| crystal | space group | case | theory | result | expt. |
|---|---|---|---|---|---|
| α-BaTi(PO₄)₂ | - | - | DFT-HSE06 | theoretical band gap 4.46 eV | BaTi(PO4)2 (phase not stated): band gap 3.8 eV (298 K) |
| Hf2 Mn1 Re3 | #194 | - | DFT-r2SCAN | bulk modulus 228 GPa | - |
| As3 Cu1 Sn2 | #9 | - | r2SCAN+rVV10 | bulk modulus 66 GPa | - |
| ordered Hf₀.₅Ti₀.₅W₂ | #216 | - | DFT-r2SCAN | average volume per atom 17.6 Å3/atom | - |
| Pr1 Rh1 Si2(101) surface | #63 | - | DFT-r2SCAN | surface energy per unit area 1.40 J/m2 | - |
| Au1 Ge1 Sc1 | #186 | - | DFT-r2SCAN | modulus of rigidity (G) 51 GPa; elastic modulus 132 GPa | - |
| PrRh2Ge2 | I4/mmm | (001) surface | RPBE | RPBE ΔE_ads(*O) -0.89 eV; RPBE ΔE_ads(*N) -0.17 eV; RPBE adsorption energy of N relative to that of O 0.719 eV | - |
| Ba3 Mg4 Y1(104) surface | #123 | - | DFT-r2SCAN | work function 2.82 eV | - |
| O11 U2 V2 | #14 | - | DFT-HSE06 | high-frequency dielectric constant 3.26; frequency of the lowest-lying optic mode at the zone centre 39 cm-1; ω_max(Γ) with LO–TO splitting 1081 cm-1 | - |
| GdH2 | Fm-3m | interstitial He | DFT-r2SCAN | ΔM_tot of the cell on adding one He atom 0.00 μ_B | - |
| PuFeSi2 | P21/m | - | DFT-r2SCAN | density 9.08 g/cc; energy relative to competing phases -15 meV per atom; atomization energy per atom 4.83 eV/atom; total DOS at the Fermi energy 0.39 per eV per atom | - |
| Co1 Fe3 Nb2 | #194 | - | r2SCAN+rVV10 | bulk modulus 167 GPa | - |
| C1 Zr2(01-12) surface | #164 | - | DFT-r2SCAN | surface energy per unit area 1.77 J/m2 | - |
| Li3Cu6Al | P21/m | - | DFT-PBEsol | bulk modulus 84 GPa | - |
| Ba4 O11 Ti4 | #123 | - | DFT-r2SCAN | average volume per atom 13.6 Å3/atom | - |
| S1 Sb1 Sc3(102) surface | #62 | - | r2SCAN+rVV10 | work function 3.76 eV | - |